formula; symmetry; functional; result
MgSi2B12; Cmc2_1, no. 36; diffusion Monte Carlo on cohesion (with LDA's fixed nodes); cohesive energy E_coh from diffusion quantum Monte Carlo 5.64 eV per atom
Zr4TaB2 (zirconium tantalum boride); P6_3/mmc, no. 194; r²SCAN; "crystal density 7.40 g/cc; decomposition energy ΔEd (compound minus competing phases) 114 meV atom⁻¹; cohesive energy per atom 6.52 eV per atom; N(EF) 0.52 per eV per atom"
AgCrF7; C2/m; r2SCAN+U+rVV10; calculated VBM–CBM gap 0.4 eV
KUVO6 (potassium uranium vanadium oxide); P2_1/c, no. 14; r2SCAN+rVV10; E_f -2.9 eV per atom
NbNiAs (niobium nickel arsenide); Pnma, no. 62; GGA-PBEsol; bulk modulus K 211 GPa
Ba4CoS5 (barium cobalt sulfide); Pmc2_1, no. 26; PET-OMat, harmonic, on a structure that the potential relaxed and DFT didn't; "MLIP-predicted lowest ω_opt(Γ) (< 0 if imaginary) 11 cm⁻¹; highest Γ-point phonon frequency without LO-TO splitting (machine-learning potential) 302 cm⁻¹; MLIP-predicted frequency of the softest cell-doubling mode (negative for an unstable mode) 6 cm⁻¹; most negative phonon frequency (MLIP, 0 if no imaginary modes) 0 cm⁻¹; maximum phonon frequency (machine-learning potential) 302 cm⁻¹; first moment of the normalised phonon DOS from a machine-learned potential 138 cm⁻¹"
CdTe2 (cadmium telluride); Pa-3, no. 205; r2SCAN+rVV10; E_f -0.3 eV per atom
Sn3Rh4Co2Ti2Li; P-3m1, no. 164; r²SCAN; "largest site-resolved magnetic moment 1.47 Bohr magnetons; saturation magnetic polarisation Js 0.00 T; magnitude of the spin polarization at the Fermi level 0.00 %; energy change from FM to the most stable non-FM ordering -6 meV per magnetic atom"